Simulation summary

- TiN (space group Fm3̄m), triangular-microfaceted close-packed step (B step) between Ti-terminated (111) terraces, unreconstructed, one layer high, from the vicinal (553) surface with terraces 11.2 Å wide, lowest-energy edge termination in PBEsol at midway chemical potentials, whose least coordinated atom is Ti with 3 neighbours, with 0.67 more N atoms per period than the crystal and its terraces would have: RPBE on rescaled PBEsol geometries (remark: such dipoles came out smaller than the few measured ones) dipole moment per step-edge period μ_step (positive for a work function decrease) 0.410 D